First-principles data

NH2/H-terminated AlN(10-10) (one NH2 on each surface Al, one H on each surface N), band of the C-H stretch of CH2 bonded to C and N (the 2nd highest in wavenumber of 3 such; one mode per cell) at the reacting site after the step N-H* + Hf(NEtMe)4 → N-Hf(NEtMe)3* + HNEtMe, supercell cross-section 0.9 nm² / DFT (PBEsol) (remark: the product may have lower forms) / mean length of the stretching bonds 1.111 Å
am-InGaZnO4, O atom (bonded to 2 In, 1 Ga and 1 Zn; 3.65 Å from the defect) at interstitial H (charge -1; as a hydroxyl; nearest metals Zn at 2.4 Å, Ga at 2.7 Å, In at 2.8 Å, In at 2.9 Å and Zn at 3.3 Å) / DFT (r2SCAN) (remark: not checked against measurements; a learned potential made the glass; metals trap two of the electrons, and in HSE06 such forms are almost never as stable as charge +1; includes a lasting rearrangement of the glass; without the cell's charged background, about 0.2 eV higher per unit of positive charge; with the core hole its sign may differ) / initial-state O 1s binding-energy shift (relative to its element's mean in the defect-free film) 0.45 eV / initial-state O 1s binding-energy shift (relative to the same atom without the defect) 0.10 eV
gaseous InCl2Br⁻, doublet, anion of: bromodichloroindium / ωB97X-D3(BJ) / In-Cl distance (center to ligand) 2.429 Å / In-Br distance 2.570 Å / smallest Br-In-Cl angle 107 degrees / largest Br-In-Cl angle 108 degrees / Cl-In-Cl angle 107 degrees
gaseous PtMe2(cod)⁺, doublet, cation of: (1,5-cyclooctadiene)dimethylplatinum / ωB97X-D3(BJ) / Hirshfeld charge on the Pt atom 0.52 e / Hirshfeld charge on each methyl ligand 0.00 e / Hirshfeld charge on the 1,5-cyclooctadiene ligand 0.48 e / Hirshfeld spin population on the Pt atom 0.45 / Hirshfeld spin population on each methyl ligand 0.22 / Hirshfeld spin population on the 1,5-cyclooctadiene ligand 0.11
hydrogen interstitial (H_i) in a-In-Ga-Zn-O with In:Ga:Zn = 5:1:3, 168-atom model no. 4 / HSE06 (relaxed in HSE06) (remark: a learned potential made the glass; the activation energy is too high, to judge by measurements) / long-range migration barrier from the deepest site (charge +1) 1.45 eV
reaction CuCl* → Cu* + Cl* on Al-terminated θ-CuAl2(001) precovered with 6.8 CH3 per nm², cell cross-section 1.46 nm^2 / harmonic transition-state theory on RPBE//rev-vdW-DF2 (remark: the surface itself rearranges; the layer rearranges into a higher form than its reference, and a lower one may exist; an adsorbed state may be short-lived; the saddle has no imaginary mode on a rigid slab) / log10 of the forward rate constant in s⁻¹ (200 °C) 5.0 / log10 of the forward rate constant in s⁻¹ (300 °C) 6.2 / log10 of the forward rate constant in s⁻¹ (400 °C) 7.1
the 180° domain wall on (31-40) in wurtzite ZnO, an IDB* with a kink every 3½ cells, whose step moves those kinks, at -1% biaxial strain across the polar axis / r²SCAN+rVV10 (remark: not checked against measurements; small changes of the gap are unreliable) / calculated band gap (of a single domain, on the supercell's k-mesh) 1.20 eV / calculated band gap (with the walls, on the supercell's k-mesh) 1.19 eV / valence band edge relative to a single domain's 0.04 eV / conduction band edge relative to a single domain's 0.03 eV
the gas-phase protolysis NbBr5 + HI → NbBr4I + HBr / CCSD(T)//ωB97X-D3(BJ) (remark: the same calculation in ωB97M-V missed its lab check on transition metals' reaction enthalpies) / reaction enthalpy at 298 K 2.3 kJ/mol
surface reaction SiH3Cl* → SiH3* + Cl* on the Ni-terminated δ-Ni2Si(100) surface (axes b < a < c) / rev-vdW-DF2 (remark: this method missed its lab check; the barrier may be too low, as DFT didn't follow the whole path; it probably has a faster way to split) / activation barrier from the adsorbed reactant 0.60 eV / energy of the transition state relative to the gas-phase reactant -1.24 eV
anatase titania (I4_1/amd), Fe_{Ti}, charge +2, spin 2, about Cs symmetry, nucleus: O with 1 Fe at 1.84 Å and 2 Ti at 1.98 Å, 1.84 Å from the atom with the most spin / r²SCAN on HSE06 geometries (remark: a lower, rearranged state exists) / quadrupole coupling eQVzz/h of ¹⁷O -4.30 MHz / net spin on the atom (in its Voronoi cell) 0.061 electrons
4H-SiC(0001):H (1 H per top Si), etch step (*C)3SiH + HCl(g) → (*C)3SiCl + H2(g) (HCl replacing H), supercell cross-section 0.98 nm² / transition-state theory on HSE06-D3(BJ)//r²SCAN+rVV10 (remark: r2SCAN+rVV10 missed its lab check on barriers; on the hexagonally stacked one of this polytype's two terraces) / log10 of the rate of crossing the barrier in s⁻¹ (from the gas at 1 Torr, per free site, 25 °C) -23.5 / log10 of the rate of crossing the barrier in s⁻¹ (from the gas at 1 Torr, per free site, 250 °C) -12.2 / log10 of the rate of crossing the barrier in s⁻¹ (from the gas at 1 Torr, per free site, 600 °C) -6.0 / log10 of the rate constant of crossing the barrier in s⁻¹ (from the adsorbed state, 25 °C) -17.4 / log10 of the rate constant of crossing the barrier in s⁻¹ (from the adsorbed state, 250 °C) -5.2
free-standing (111) slab of monoclinic (P21/c) Hf0.5Zr0.5O2 with 3 cation layers, alternating Hf and Zr planes, in-plane lattice parameters relaxed, as-cut areas used, clean surfaces / one-shot HSE06 on r²SCAN+rVV10 orbitals and geometries (remark: not checked against measurements) / surface energy (mean of both faces) 1.18 J/m2 / energy relative to the bulk monoclinic (P21/c) phase 598.7 meV per cation
Ti(OH)2F–OTi(OH)3 + H2O (aqueous Ti–O cleavage, TiO2 cluster model), hydrolysis pathway, in pure water, 3 extra water molecules treated explicitly / LC-ωPBE-D3(BJ)/SMD//B3LYP-D4 (remark: this method missed its lab check; the metal has fewer neighbors than in many solids, so may react far more easily than its film; the metal may hold too few waters; ωB97M-V's barriers on metals are below measured ones; forms with a further bridge, which can be much lower, were left out) / Gibbs energy barrier at 25 °C (largest rise from the reactants or any minimum reached first) 41.9 kJ/mol / log10 of the Eyring rate per bond in s⁻¹ (25 °C, in pure water) 5.5
ZnF2(110), ligand transfer F* + HBr → Br* + HF, which hands Br to a top Zn atom (originally bonded to 5 F), 1.65 nm² cell / r²SCAN+rVV10 (remark: not checked against measurements) / reaction energy (from the separated reactants to the separated products) -0.27 eV / reaction energy (from the separated reactants to the adsorbed products, before desorption) -1.08 eV / desorption energy of the gaseous product 0.81 eV / reaction energy (from the separated reactants to the separated products, in the surface's lowest form found) -0.42 eV
bare ruthenium (0001) substrate, band of the rock of CH3 bonded to N (mixed with the antisymmetric N-C stretch of CH3 bonded to N; the 2nd highest in wavenumber of 4 such; 13 modes per cell) at the reacting site after the step Hf(NMe2)4 → Hf(NMe2)3* + NMe2*, supercell cross-section 1.0 nm² / rev-vdW-DF2 (remark: such values missed their lab check in r2SCAN+rVV10; the product may have lower forms) / harmonic wavenumber (intensity-weighted mean) 1057 cm-1
aqueous-phase ligand exchange [Ru(C6H4O2)(H2O)4]⁺ + C6H4O2²⁻ → [Ru(C6H4O2)2(H2O)2]⁻ + 2 H2O, ligand, in any protonation state: catecholate / ωB97M-V/SMD//B3LYP-D4 with 12 explicit outer waters (remark: this method missed its lab check; the method's mean absolute error on like measurements is 1.8 log units) / log10 of the binding constant at 25 °C 20.6 / standard Gibbs energy of reaction at 25 °C -117.7 kJ/mol
HfO2 (Pca21), Pd on Hf's site / hybrid DFT (HSE06) / lowest stable charge -4 e
alpha-quartz silicon dioxide (P3_221), Ge_{Si}–C_{O}, charge -1, spin 1/2, about C1 symmetry, nucleus: O with 1 Si at 1.59 Å and 1 Ge at 1.78 Å, 3.01 Å from the atom with the most spin / hybrid DFT (HSE06) / isotropic ¹⁷O hyperfine coupling a -15.2 MHz / axial ¹⁷O hyperfine coupling b (A∥ = a + 2b) -3.13 MHz / quadrupole coupling eQVzz/h of ¹⁷O -5.72 MHz / field-gradient asymmetry η 0.44 / net spin on the atom (in its Voronoi cell) 0.020 electrons / net s spin on the atom (in its PAW sphere) 0.002 electrons
dissociative electron capture by gaseous ReO2Cl to give ReOCl + O⁻ / B2GP-PLYP-D3(BJ)//ωB97X-D3(BJ) (remark: not checked against measurements) / thermochemical threshold energy at 0 K 5.65 eV
amorphous 1:3:2 indium-gallium-zinc oxide, O atom (bonded to 1 In and 2 Ga; 3.92 Å from the defect) at interstitial H (charge +1; as a hydroxyl; nearest metals Zn at 2.2 Å, Zn at 2.4 Å, Ga at 2.4 Å, Zn at 2.5 Å and Zn at 2.5 Å) / HSE06 on r²SCAN geometries (remark: such values missed their lab check; a learned potential made the glass) / quadrupole coupling C_Q of ¹⁷O 5.42 MHz
gaseous GaH2Et, name: ethyldihydridogallium / CCSD(T)//ωB97X-D3(BJ) / vertical ionization energy 9.87 eV
alpha-gallium(III) nitride, Bi_{Ga}, neutral defects at 1e20 cm⁻³ / PBEsol (partly with r²SCAN force constants) + T-matrix and Boltzmann transport (remark: the same calculation in r2SCAN missed its lab check) / mean phonon-defect scattering rate from the force-constant change alone (1 THz) 0.34 ns⁻¹ / mean phonon-defect scattering rate from the force-constant change alone (1.5 THz) 2.1 ns⁻¹ / mean phonon-defect scattering rate from the force-constant change alone (2 THz) 10 ns⁻¹ / mean phonon-defect scattering rate from the force-constant change alone (3 THz) 160 ns⁻¹ / mean phonon-defect scattering rate from the force-constant change alone (4 THz) 73 ns⁻¹ / mean phonon-defect scattering rate from the force-constant change alone (6 THz) 31 ns⁻¹
single Cu atom adsorbed on a pseudomorphic Ni single layer on Cu(100) / DFT (PBEsol) (remark: the added element's arrangement is assumed) / energy change on exchange with a surface atom 0.003 eV
Al_5 supported on CH3-passivated Si(111), every top-layer Si atom capped by a single CH3, not reacted with the substrate / rev-vdW-DF2 (remark: the same calculation in r2SCAN+rVV10 missed its lab check; may include a change of the surface itself) / energy of the heaped or upright form less the flat-lying form -0.03 eV